Calculated properties

We ran DD-PBE0 on HSE06 geometries on a Se(O) center in wurtzite zinc oxide (charge +1, spin 1/2, about C1 symmetry, nucleus: Se with 4 Zn at 2.38 to 2.49 Å, part of the defect and with the most spin) and found that its local spin population from Voronoi analysis is 0.524 electrons.
When S impurity at the coincidence-matched Cu(111)/bilayer-graphene heterointerface (most stable interstitial site, one solute atom per 0.66 nm², matched at 12:13 surface cells, rotated by 16.1°, graphene strained by -1.5% and -1.5%) is calculated with r2SCAN+rVV10 (remark: not checked against measurements; an idealized interface, with no sites tried inside the graphene), the segregation energy ΔE_seg from a bulk Cu substitutional site (negative if bound) is -0.69 eV.
We ran scalar-relativistic r2SCAN on an isolated system of one neutral neon atom and one neutral hafnium atom (lowest state found, E(AB) − E(A) − E(B)) (remark: not checked against measurements) and found that its interaction potential at an internuclear distance of 0.25 Å is 6889.7 eV, its interaction potential at an internuclear distance of 0.3 Å is 4440.7 eV, its interaction potential at an internuclear distance of 0.35 Å is 2941.1 eV, its interaction potential at an internuclear distance of 0.4 Å is 2022.0 eV, its interaction potential at an internuclear distance of 0.45 Å is 1437.2 eV and its interaction potential at an internuclear distance of 0.5 Å is 1044.9 eV.
We ran HSE06 on r2SCAN geometries on an O atom (bonded to 2 Ga and 1 Zn; 3.61 Å from the defect) at interstitial H (charge -1; as a hydroxyl; nearest metals Zn at 2.4 Å, Zn at 2.5 Å, Zn at 2.6 Å, Zn at 2.8 Å and Ga at 2.8 Å) in amorphous Ga-Zn oxide (Ga:Zn = 2:1) (remark: such values missed their lab check; a learned potential made the glass; metals trap two of the electrons, and in HSE06 such forms are almost never as stable as charge +1; includes a lasting rearrangement of the glass) and found that its oxygen-17 quadrupolar coupling C_Q is 4.39 MHz.
When a (0001)-cut slab of B4 (wurtzite, P63mc) GaN with 4 cationic layers and vacuum on both sides (bare, faces named by its polarization as cut) is calculated with HSE06 on r2SCAN+rVV10 geometries (remark: not checked against measurements; the film left that phase as it relaxed, and what it became depends on the search; the k-mesh can miss a band edge), the ionisation energy EI on the P+ side is 5.94 eV, the IP (P⁻ surface) is 5.93 eV, the electron affinity (positive polarization face) is 2.31 eV, the electron affinity of the negative polar surface is 2.29 eV and the computed bandgap energy (counting any surface states) is 3.64 eV.
When the reaction Ge-H* + TiCl4 → Ge-TiCl3* + HCl (ligand exchange on a hydrogen-ended surface) on Ge(100)-(2×1), with one H on each dimer atom (1.28 nm² cell) is calculated with transition-state theory on rev-vdW-DF2//r2SCAN+rVV10 (remark: not checked against measurements), the log10 of the number of barrier crossings per second per free site from the gas at 1 Torr, 100 °C is -10.5, the log10 of the number of barrier crossings per second per free site from the gas at 1 Torr, 200 °C is -7.9, the log10 of the number of barrier crossings per second per free site from the gas at 1 Torr, 300 °C is -6.2, the log10 of the number of barrier crossings per second per free site from the gas at 1 Torr, 400 °C is -5.0, the log10 k_ads→TS (k in s⁻¹) at 100 °C is -3.4 and the log10 k_ads→TS (k in s⁻¹) at 200 °C is 0.0.
When an O atom (bonded to 2 In and 2 Zn; 3.62 Å from the defect) at interstitial H (charge +1; as a hydroxyl; nearest metals Zn at 2.6 Å, Ga at 2.7 Å, Zn at 2.8 Å, Zn at 2.8 Å and In at 2.9 Å) in amorphous In-Ga-Zn oxide (In:Ga:Zn = 5:1:6) is calculated with LAK on r2SCAN geometries (remark: such values missed their lab check; a learned potential made the glass), the oxygen-17 quadrupolar coupling C_Q is -2.31 MHz.
We ran r²SCAN on an In atom (bonded to 5 O; 4.00 Å from the defect) at an O vacancy holding one H (charge +1; as H on metal; the missing O was bonded to 1 Ga and 2 Zn; nearest metals Zn at 2.1 Å, Ga at 2.2 Å, Zn at 2.5 Å, Zn at 3.3 Å and Ga at 3.8 Å) in low-density amorphous InGaZnO4 (5.53 g/cm³) (remark: such values missed their lab check, which had only other elements; a learned potential made the glass; includes a lasting rearrangement of the glass) and found that its ¹¹⁵In NQCC (C_Q) is -252 MHz and its asymmetry parameter η of the electric field gradient tensor is 0.33.